Relaxed structures from a DFT study of these cases:
- an As vacancy with added H near the interface of Al2O3 on In-terminated InAs(001)
- an As vacancy near the interface of Al2O3 on In-terminated InAs(001)

They can include metastable forms and reference structures, such as a clean host or a free molecule. Learned potentials proposed many of the starting structures, and made any amorphous part.

A periodic cell (Al62As40H3In48O104, net moment 1 μB), relaxed in r2SCAN:
257
Lattice="12.2171 0 0 0 12.2171 0 -0.1269 -0.2775 28.9809" pbc="T T T"
In 3.29 5.415 0.002
O 10.127 10.036 0.002
In 2.7 0.174 0.313
In 11.936 9.033 0.444
In 8.958 6.12 0.513
In 6.305 8.721 0.485
In 6.171 2.936 0.562
In 9.197 11.862 0.606
As 1.392 4.163 1.422
As 4.443 7.293 1.609
As 1.474 10.555 1.728
As 10.741 1.316 1.888
As 4.415 1.474 1.852
As 10.654 7.389 2.025
As 7.4 10.585 1.966
As 7.563 4.537 2.054
In 0.089 5.78 3.204
In 2.999 8.937 3.159
In 9.177 2.926 3.331
In 2.869 3.001 3.314
In 9.067 9.02 3.338
In 5.918 5.995 3.42
In 0.062 12.041 3.394
In 5.905 12.134 3.418
As 7.566 1.413 4.833
As 1.513 7.419 4.761
As 4.425 10.482 4.829
As 10.669 10.518 4.831
As 1.494 1.406 4.917
As 4.423 4.436 4.912
As 10.722 4.408 4.856
As 7.534 7.499 4.865
In 9.114 5.946 6.313
In 12.169 8.926 6.317
In 5.961 8.965 6.342
In 9.175 12.123 6.286
In 6.047 2.935 6.378
In 12.149 2.883 6.439
In 2.962 5.993 6.446
In 2.966 12.026 6.4
As 7.789 10.337 7.702
As 4.492 1.393 7.894
As 10.588 1.384 7.946
As 1.434 4.437 7.947
As 7.566 4.472 7.888
As 10.644 7.42 7.886
As 1.413 10.513 7.881
As 4.529 7.49 7.971
H 6.973 11.267 8.611
In 2.951 2.914 9.448
In 9.064 2.958 9.433
In 2.997 9.075 9.411
In 12.124 12.046 9.425
In 6.052 5.938 9.495
In 12.091 5.892 9.488
In 9.168 8.904 9.486
In 5.738 0.203 9.847
As 1.492 7.472 10.844
As 1.41 1.375 10.967
As 4.526 4.364 10.995
As 7.576 7.465 11.022
As 10.612 10.542 10.959
As 7.596 1.524 11.108
As 10.563 4.385 11.07
As 4.428 10.565 11.092
In 2.956 5.949 12.402
In 0.034 9.008 12.362
In 6.038 9 12.539
In 9.113 12.08 12.513
In 2.908 -0.035 12.612
In 12.086 2.806 12.578
In 9.1 5.975 12.625
In 6.01 2.968 12.714
As 4.378 7.5 13.925
As 10.834 7.502 13.894
As 1.434 4.43 13.972
As 1.381 10.568 14.01
As 7.489 10.661 13.965
As 10.653 1.226 14.209
As 4.446 1.399 14.232
As 7.472 4.565 14.248
In 9.221 9.148 15.169
In 8.774 2.597 15.384
In 3.176 3.304 15.545
In 0.006 5.953 15.531
In 2.922 9.132 15.537
In 5.71 6.011 15.674
H 8.24 7.712 15.652
In 5.871 11.891 15.738
In 11.985 11.676 15.767
O 7.193 1.336 16.016
O 4.725 10.097 16.131
O 11.002 9.88 16.28
O 3.991 5.018 16.542
O 10.879 5.123 16.749
O 6.384 7.565 16.938
O 1.379 6.719 17.001
O 3.776 7.706 17.148
O 1.186 0.074 17.244
Al 5.159 8.777 17.229
O 8.305 9.815 17.275
O 2.377 2.617 17.352
O 8.924 2.671 17.435
O 1.743 9.632 17.5
Al 3.02 6.113 17.611
O 9.737 7.727 17.611
Al 7.951 8.076 17.596
Al 9.788 5.95 17.747
Al 7.255 1.368 17.785
O 11.453 1.782 17.8
O 8.139 5.342 17.825
Al 0.923 1.683 17.942
Al 10.728 9.193 17.872
O 6.003 0.089 17.955
Al 1.318 8.079 18.142
Al 1.854 11.148 18.405
O 8.653 0.468 18.458
Al 8.665 10.961 18.538
Al 8.205 3.787 18.583
O 5.703 9.639 18.619
Al 9.976 1.759 18.72
O 6.713 2.799 18.747
O 10.428 10.673 18.809
O 11.991 8.463 18.932
O 3.421 11.488 18.944
Al 2.929 3.139 18.972
O 2.597 4.875 18.97
Al 5.097 11.25 19.012
O 2.424 7.356 19.311
O 7.564 7.716 19.326
O 5.505 5.14 19.445
O 10.016 5.889 19.489
O 1.59 2.126 19.607
O 9.2 3.052 19.872
Al 6.373 6.516 19.905
O 0.778 11.533 19.894
O 8.036 10.229 19.964
O 4.223 2.648 20.097
Al 5.786 3.553 20.06
Al 6.567 9.171 20.206
Al 11.187 11.522 20.164
O 10.609 0.947 20.317
O 0.228 6.189 20.349
Al 1.938 5.702 20.437
O 5.265 7.835 20.361
O 11.546 3.402 20.482
Al 11.129 5.048 20.54
Al 3.555 7.924 20.547
Al 11.636 7.831 20.582
Al 9.065 6.624 20.845
O 5.546 10.798 20.78
Al 0.831 2.804 21.046
O 9.893 8.17 20.969
O 2.975 9.431 21.239
O 7.462 6.085 21.253
Al 1.536 -0.05 21.424
Al 10.092 2.409 21.371
Al 8.927 9.746 21.44
O 3.092 6.524 21.508
O 10.608 10.545 21.535
O 3.292 0.096 21.634
O 6.691 3.596 21.584
O 1.717 4.234 21.581
O 5.921 1.099 21.666
Al 4.221 1.655 21.651
O 10.116 5.536 21.881
O 7.355 8.82 21.943
Al 4.087 10.662 21.939
O 0.306 8.289 21.974
O 0.83 1.41 22.113
Al 6.597 11.751 22.248
O 8.276 11.184 22.349
O 8.769 1.692 22.353
Al 1.665 9.348 22.519
O 0.848 10.945 22.479
Al 7.072 2.189 22.612
Al 7.088 5.159 22.724
O 3.824 2.717 22.942
O 10.988 2.99 22.933
O 5.281 5.184 22.999
Al 4.035 6.426 22.968
Al 11.423 10.778 23.109
O 4.828 7.938 23.168
O 5.366 10.947 23.185
Al 8.983 0.217 23.447
Al 1.508 4.588 23.36
O 0.138 5.625 23.412
Al 6.541 8.17 23.391
O 10.856 0.232 23.51
O 8.466 4.349 23.52
Al 10.451 4.973 23.591
O 3.023 10.407 23.603
Al 12.075 1.712 23.655
O 7.16 0.594 23.793
Al 0.024 7.441 23.796
O 1.803 8.235 23.847
Al 4.791 3.747 23.919
O 2.849 5.582 24.043
O 7.236 6.633 23.975
O 6.341 2.865 24.189
O 11.501 9.378 24.18
O 1.078 3.151 24.279
O 10.478 6.744 24.296
Al 4.267 11.331 24.456
O 8.949 11.351 24.943
O 6.586 9.093 24.972
O 4.496 0.71 25.061
Al 8.353 3.64 25.124
Al 2.693 9.181 25.068
O 0.653 0.905 25.231
Al 6.497 1.296 25.335
O 10.084 4.153 25.337
Al 7.504 10.483 25.531
O 4.515 4.53 25.552
Al 3.416 5.957 25.723
O 0.376 7.523 25.686
Al 7.341 6.418 25.766
O 3.586 7.756 25.781
O 4.227 10.167 25.786
O 8.186 2.02 25.896
Al 1.322 2.47 25.881
Al 12.009 9.277 25.9
Al 10.474 6.915 26.027
O 1.459 10.15 26.006
O 7.274 4.639 26.159
Al 5.223 8.445 26.176
O 6.464 11.75 26.22
O 11.411 10.923 26.407
Al 0.705 11.783 26.404
O 8.768 7.133 26.484
Al 9.731 11.184 26.536
Al 4.111 1.41 26.638
O 5.864 6.876 26.553
O 5.663 2.256 26.727
O 2.776 2.405 26.749
Al 5.685 4.06 26.771
Al 10.904 4.044 26.875
O 8.449 9.982 26.924
O 0.177 3.124 27.017
O 2.299 5.639 27.048
O 10.759 8.449 26.958
O 11.415 5.722 27.069
Al 5.132 10.99 27.119
Al 0.775 6.598 27.163
Al 8.746 1.786 27.596
O 4.066 -0.014 27.744
O 9.566 0.234 27.684
O 5.53 9.408 27.721
Al 9.111 8.585 27.763
O 10.054 2.917 27.948
O 0.979 0.358 27.982
H 9.116 5.056 28.013
O 5.041 4.258 28.401
O 0.99 7.586 28.534
O 7.573 1.513 28.837
In 11.944 2.028 28.8
O 8.03 7.735 28.928

A periodic cell (Al62As40H3In48O104, net moment 1 μB), relaxed in r2SCAN:
257
Lattice="12.2171 0 0 0 12.2171 0 -0.1269 -0.2775 28.9809" pbc="T T T"
In 3.287 5.423 0.004
In 2.69 0.184 0.315
In 11.928 9.039 0.442
In 8.951 6.133 0.516
In 6.3 8.729 0.487
In 6.166 2.96 0.575
In 9.197 11.863 0.613
As 1.381 4.179 1.422
As 4.434 7.304 1.612
As 1.442 10.575 1.733
As 4.404 1.489 1.847
As 10.733 1.328 1.889
As 10.645 7.405 2.034
As 7.394 10.592 1.969
As 7.548 4.574 2.064
In 2.973 8.949 3.142
In 0.079 5.795 3.211
In 2.856 3.012 3.31
In 9.17 2.955 3.315
In 5.907 6.028 3.442
In 9.058 9.031 3.352
In 0.03 12.05 3.415
In 5.893 12.146 3.409
As 7.553 1.45 4.8
As 1.503 7.433 4.766
As 4.394 10.493 4.799
As 1.481 1.417 4.914
As 4.409 4.449 4.91
As 10.712 4.423 4.863
As 7.526 7.531 4.899
As 10.632 10.531 4.871
In 9.128 -0.054 6.29
In 9.083 5.937 6.326
In 5.934 9.012 6.339
In 12.181 8.958 6.328
In 6.014 2.924 6.37
In 12.143 2.893 6.441
In 2.956 6.004 6.449
In 2.98 12.059 6.391
As 7.32 10.819 7.718
As 4.508 1.377 7.912
As 10.592 1.382 7.945
As 1.453 4.423 7.95
As 7.569 4.434 7.889
As 10.662 7.403 7.875
As 1.453 10.511 7.881
As 4.54 7.492 7.966
H 8.228 9.849 8.493
In 2.978 2.889 9.448
In 3.029 9.069 9.434
In 12.152 12.041 9.397
In 9.069 2.929 9.459
In 6.055 5.91 9.469
In 12.117 5.863 9.493
In 5.974 -0.036 9.586
In 9.39 8.677 9.762
As 1.505 7.463 10.845
As 1.42 1.365 10.961
As 4.535 4.355 10.993
As 4.483 10.588 11.046
As 10.667 10.568 11.005
As 7.571 1.463 11.058
As 10.573 4.372 11.077
As 7.544 7.405 11.078
In 2.971 5.937 12.402
In 0.091 9.004 12.398
In 9.099 -0.119 12.516
In 6.016 9.018 12.546
In 2.962 -0.041 12.567
In 12.103 2.791 12.578
In 6.021 2.916 12.673
In 9.108 5.926 12.669
As 4.387 7.486 13.934
As 10.848 7.49 13.891
As 1.446 4.418 13.97
As 1.431 10.584 14.01
As 7.501 10.65 13.969
As 10.667 1.215 14.209
As 4.458 1.388 14.228
As 7.46 4.518 14.244
In 9.23 9.132 15.164
In 8.787 2.578 15.389
In 3.188 3.292 15.543
In 0.018 5.941 15.531
In 2.934 9.121 15.546
H 8.247 7.698 15.64
In 5.725 5.994 15.678
In 5.879 11.882 15.737
In 12.002 11.662 15.756
O 7.205 1.318 16.02
O 4.74 10.084 16.133
O 11.013 9.872 16.273
O 3.999 5.008 16.541
O 10.892 5.109 16.747
O 6.398 7.552 16.939
O 1.389 6.715 16.998
O 1.189 0.067 17.243
O 3.79 7.696 17.158
Al 5.173 8.766 17.231
O 8.326 9.799 17.28
O 2.381 2.611 17.35
O 8.93 2.663 17.438
O 1.748 9.624 17.499
Al 3.029 6.105 17.61
O 9.747 7.713 17.603
Al 7.962 8.062 17.601
Al 9.797 5.937 17.741
Al 7.258 1.359 17.788
O 11.456 1.776 17.802
O 8.146 5.333 17.812
Al 0.926 1.677 17.941
Al 10.727 9.189 17.866
O 6.005 0.084 17.956
Al 1.318 8.073 18.142
Al 1.857 11.14 18.404
O 8.656 0.461 18.464
Al 8.672 10.955 18.541
Al 8.208 3.782 18.581
O 5.719 9.633 18.618
Al 9.98 1.754 18.723
O 6.716 2.794 18.744
O 10.435 10.671 18.807
O 11.991 8.459 18.928
O 3.426 11.474 18.941
Al 2.931 3.135 18.97
O 2.6 4.872 18.969
Al 5.102 11.241 19.011
O 2.422 7.353 19.314
O 7.574 7.704 19.331
O 5.509 5.135 19.44
O 10.013 5.88 19.485
O 1.592 2.125 19.606
O 9.2 3.047 19.873
Al 6.372 6.512 19.908
O 0.782 11.53 19.893
O 8.04 10.224 19.966
O 4.225 2.644 20.094
Al 5.788 3.548 20.058
Al 6.572 9.167 20.209
Al 11.19 11.519 20.163
O 10.612 0.944 20.32
O 0.227 6.188 20.348
Al 1.938 5.702 20.435
O 5.266 7.833 20.357
O 11.546 3.401 20.483
Al 11.127 5.046 20.542
Al 3.556 7.922 20.546
Al 11.636 7.83 20.579
Al 9.06 6.625 20.835
O 5.548 10.792 20.78
Al 0.832 2.804 21.044
O 9.894 8.169 20.964
O 2.976 9.429 21.239
O 7.46 6.082 21.255
Al 1.537 -0.05 21.424
Al 10.093 2.407 21.373
Al 8.93 9.744 21.442
O 3.094 6.521 21.507
O 10.609 10.543 21.534
O 3.293 0.093 21.631
Al 4.223 1.653 21.648
O 6.69 3.594 21.583
O 1.716 4.235 21.58
O 5.923 1.096 21.663
O 10.112 5.539 21.879
O 7.357 8.817 21.944
Al 4.087 10.659 21.938
O 0.305 8.29 21.972
O 0.831 1.411 22.113
Al 6.597 11.749 22.249
O 8.768 1.69 22.353
O 8.277 11.18 22.351
Al 1.664 9.347 22.518
O 0.848 10.946 22.477
Al 7.072 2.187 22.611
Al 7.086 5.157 22.725
O 3.825 2.714 22.938
O 10.986 2.989 22.933
O 5.279 5.182 22.999
Al 4.035 6.425 22.968
Al 11.423 10.779 23.107
O 4.828 7.937 23.163
O 5.365 10.947 23.184
Al 8.983 0.217 23.449
Al 1.505 4.591 23.359
O 0.134 5.628 23.411
Al 6.54 8.168 23.392
O 10.855 0.232 23.509
O 8.465 4.349 23.52
Al 10.446 4.977 23.59
O 3.021 10.406 23.601
Al 12.075 1.713 23.654
O 7.157 0.593 23.793
Al 0.021 7.444 23.796
O 1.799 8.237 23.847
Al 4.789 3.746 23.917
O 2.846 5.584 24.042
O 7.233 6.631 23.976
O 6.34 2.865 24.187
O 11.497 9.38 24.178
O 1.077 3.154 24.277
O 10.474 6.747 24.295
Al 4.264 11.332 24.455
O 8.945 11.355 24.946
O 6.582 9.095 24.97
O 4.49 0.71 25.059
Al 8.351 3.641 25.125
Al 2.688 9.183 25.068
O 0.649 0.908 25.229
Al 6.494 1.298 25.334
O 10.081 4.156 25.338
O 4.511 4.53 25.55
Al 7.499 10.487 25.529
Al 3.414 5.958 25.723
O 0.372 7.528 25.687
Al 7.337 6.418 25.767
O 3.583 7.759 25.778
O 4.222 10.169 25.785
O 8.183 2.022 25.897
Al 1.321 2.472 25.88
Al 12.003 9.281 25.899
Al 10.47 6.917 26.027
O 1.453 10.154 26.005
O 7.271 4.639 26.159
Al 5.219 8.447 26.175
O 6.458 11.752 26.22
O 11.404 10.927 26.408
Al 0.7 11.787 26.403
O 8.764 7.133 26.485
Al 9.723 11.187 26.541
Al 4.108 1.41 26.637
O 5.859 6.877 26.551
O 5.658 2.257 26.723
O 2.774 2.407 26.748
Al 5.68 4.059 26.769
Al 10.905 4.047 26.873
O 8.441 9.983 26.922
O 0.178 3.13 27.016
O 2.296 5.645 27.049
O 10.753 8.453 26.957
O 11.413 5.726 27.069
Al 5.126 10.992 27.118
Al 0.771 6.603 27.164
Al 8.74 1.794 27.6
O 4.059 -0.013 27.745
O 9.549 0.236 27.69
O 5.524 9.41 27.721
Al 9.104 8.588 27.759
O 10.056 2.918 27.945
O 0.973 0.365 27.98
H 9.125 5.059 28.025
O 5.034 4.265 28.398
O 0.983 7.591 28.536
O 7.566 1.544 28.843
In 11.943 2.035 28.8
O 8.022 7.744 28.925
O 9.994 9.764 28.977

A periodic cell (Al62As40H3In48O104, charge +1), relaxed in r2SCAN:
257
Lattice="12.2171 0 0 0 12.2171 0 -0.1269 -0.2775 28.9809" pbc="T T T"
In 3.282 5.426 0.002
O 10.114 10.042 0.012
In 2.692 0.174 0.315
In 11.923 9.034 0.423
In 8.949 6.129 0.511
In 6.296 8.723 0.48
In 6.163 2.948 0.557
In 9.184 11.869 0.604
As 1.379 4.177 1.427
As 4.433 7.302 1.621
As 1.439 10.564 1.733
As 4.406 1.484 1.849
As 10.727 1.324 1.895
As 10.645 7.401 2.027
As 7.393 10.586 1.969
As 7.546 4.56 2.058
In 2.972 8.947 3.146
In 0.077 5.794 3.204
In 2.858 3.009 3.308
In 9.167 2.951 3.317
In 9.06 9.027 3.34
In 5.91 6.016 3.438
In 0.03 12.043 3.411
In 5.895 12.139 3.406
As 7.554 1.439 4.812
As 1.499 7.429 4.776
As 4.399 10.488 4.808
As 1.481 1.413 4.913
As 4.411 4.444 4.916
As 10.711 4.422 4.864
As 7.529 7.525 4.893
As 10.63 10.525 4.873
In 9.079 5.932 6.321
In 5.94 9 6.339
In 12.182 8.961 6.329
In 9.132 12.155 6.296
In 6.016 2.921 6.373
In 12.142 2.888 6.435
In 2.979 12.056 6.387
In 2.958 6 6.451
As 7.324 10.806 7.731
As 4.503 1.377 7.916
As 10.593 1.382 7.948
As 7.574 4.429 7.891
As 10.664 7.395 7.88
As 1.457 10.509 7.883
As 1.449 4.418 7.953
As 4.541 7.489 7.97
H 8.22 9.862 8.532
In 3.033 9.069 9.434
In 12.153 12.04 9.39
In 2.976 2.888 9.451
In 9.072 2.928 9.461
In 6.058 5.906 9.463
In 12.124 5.86 9.502
In 5.97 -0.036 9.585
In 9.425 8.639 9.797
As 1.51 7.464 10.845
As 1.418 1.359 10.966
As 4.538 4.354 10.989
As 10.671 10.567 11.003
As 7.571 1.461 11.055
As 10.572 4.371 11.087
As 7.542 7.401 11.084
As 4.482 10.59 11.052
In 2.976 5.937 12.399
In 0.094 9 12.402
In 9.091 12.091 12.511
In 2.961 -0.042 12.575
In 12.114 2.796 12.582
In 6.021 9.026 12.554
In 6.016 2.908 12.668
In 9.114 5.933 12.684
As 4.388 7.489 13.927
As 10.853 7.496 13.899
As 1.454 4.422 13.969
As 1.427 10.585 14.014
As 7.501 10.658 13.974
As 10.662 1.217 14.196
As 4.455 1.392 14.23
As 7.456 4.513 14.234
In 9.222 9.133 15.172
In 8.788 2.581 15.393
In 0.024 5.939 15.534
In 3.188 3.297 15.551
H 8.24 7.693 15.61
In 2.936 9.126 15.555
In 5.732 6.004 15.677
In 5.875 11.89 15.743
In 11.998 11.678 15.764
O 7.204 1.327 16.016
O 4.748 10.087 16.119
O 11.008 9.891 16.268
O 4.008 5.018 16.534
O 10.892 5.105 16.739
O 6.408 7.558 16.93
O 1.396 6.722 16.986
O 3.8 7.703 17.136
O 1.194 0.068 17.234
Al 5.183 8.773 17.224
O 2.38 2.612 17.349
O 8.332 9.796 17.28
O 8.933 2.669 17.434
O 1.746 9.623 17.489
Al 3.037 6.116 17.616
O 9.75 7.713 17.587
Al 7.965 8.061 17.614
Al 9.798 5.936 17.733
Al 7.255 1.364 17.788
O 11.452 1.754 17.785
O 8.146 5.334 17.793
O 5.999 0.088 17.949
Al 0.923 1.676 17.941
Al 10.725 9.195 17.861
Al 1.314 8.073 18.139
Al 1.856 11.139 18.402
O 8.652 0.463 18.456
Al 8.673 10.957 18.541
Al 8.207 3.788 18.578
O 5.728 9.639 18.611
Al 9.979 1.753 18.72
O 6.714 2.8 18.739
O 10.436 10.675 18.805
O 11.989 8.463 18.923
O 3.427 11.469 18.929
Al 2.928 3.135 18.973
O 2.601 4.873 18.964
Al 5.103 11.242 19.011
O 2.437 7.353 19.293
O 7.574 7.7 19.336
O 5.511 5.139 19.438
O 10.007 5.877 19.478
O 1.585 2.126 19.602
O 9.195 3.045 19.867
Al 6.368 6.514 19.919
O 0.783 11.531 19.888
O 8.041 10.224 19.964
O 4.223 2.646 20.094
Al 5.787 3.551 20.058
Al 6.57 9.172 20.213
Al 11.191 11.52 20.164
O 10.612 0.946 20.315
O 0.228 6.193 20.336
Al 1.936 5.696 20.434
O 5.263 7.839 20.351
O 11.543 3.403 20.466
Al 11.128 5.05 20.536
Al 3.554 7.924 20.543
Al 11.636 7.834 20.579
Al 9.059 6.626 20.833
O 5.546 10.791 20.777
Al 0.822 2.802 21.043
O 9.893 8.17 20.957
O 2.971 9.43 21.237
O 7.459 6.086 21.261
Al 1.537 -0.052 21.423
Al 10.09 2.409 21.369
Al 8.929 9.745 21.443
O 3.088 6.523 21.501
O 10.609 10.543 21.534
O 3.294 0.092 21.626
Al 4.222 1.653 21.65
O 6.69 3.597 21.584
O 1.71 4.233 21.577
O 5.922 1.098 21.662
O 10.116 5.543 21.874
O 7.355 8.82 21.944
Al 4.086 10.658 21.938
O 0.304 8.288 21.973
O 0.832 1.408 22.11
O 8.276 11.184 22.349
Al 6.597 11.753 22.252
O 8.768 1.694 22.353
Al 1.663 9.347 22.52
O 0.847 10.944 22.475
Al 7.07 2.19 22.611
Al 7.085 5.162 22.73
O 3.825 2.714 22.941
O 10.993 2.988 22.92
O 5.276 5.185 22.996
Al 4.03 6.427 22.965
Al 11.422 10.779 23.109
O 4.825 7.94 23.157
O 5.363 10.95 23.184
Al 8.983 0.22 23.447
Al 1.499 4.588 23.358
O 0.13 5.628 23.41
Al 6.537 8.171 23.393
O 10.856 0.233 23.51
O 8.469 4.357 23.52
Al 10.442 4.983 23.588
O 3.02 10.406 23.602
Al 12.075 1.712 23.652
O 7.156 0.597 23.793
Al 0.019 7.443 23.796
Al 4.788 3.749 23.916
O 1.796 8.237 23.852
O 2.842 5.583 24.038
O 7.228 6.635 23.983
O 6.342 2.871 24.19
O 11.497 9.38 24.182
O 1.073 3.152 24.28
O 10.473 6.748 24.3
Al 4.263 11.334 24.455
O 8.944 11.358 24.945
O 6.581 9.097 24.974
O 4.495 0.712 25.065
Al 8.348 3.644 25.124
Al 2.692 9.184 25.069
O 0.652 0.905 25.233
Al 6.493 1.3 25.336
O 10.083 4.15 25.335
Al 7.5 10.489 25.532
O 4.511 4.537 25.55
Al 3.406 5.958 25.718
O 0.367 7.524 25.692
Al 7.34 6.424 25.774
O 3.588 7.756 25.777
O 4.222 10.171 25.786
O 8.18 2.025 25.9
Al 1.32 2.47 25.881
Al 12.006 9.28 25.901
Al 10.476 6.92 26.032
O 1.456 10.151 26.012
O 7.272 4.644 26.162
Al 5.221 8.448 26.18
O 6.461 11.755 26.226
O 11.406 10.925 26.413
Al 0.702 11.785 26.407
O 8.77 7.14 26.491
Al 9.726 11.195 26.536
Al 4.107 1.415 26.64
O 5.871 6.887 26.574
O 5.658 2.263 26.733
O 2.772 2.409 26.754
Al 5.679 4.068 26.77
Al 10.904 4.044 26.87
O 8.447 9.988 26.925
O 0.175 3.121 27.022
O 10.763 8.451 26.977
O 2.296 5.642 27.051
O 11.411 5.722 27.075
Al 5.124 10.996 27.117
Al 0.77 6.598 27.168
Al 8.739 1.795 27.598
O 4.057 -0.01 27.748
O 9.562 0.242 27.689
O 5.52 9.415 27.725
Al 9.104 8.591 27.763
O 0.969 0.36 27.99
O 10.051 2.923 27.951
H 9.101 5.051 28.019
O 5.03 4.267 28.402
O 0.988 7.575 28.549
O 7.573 1.526 28.849
In 11.927 2.025 28.796
O 8.024 7.743 28.933
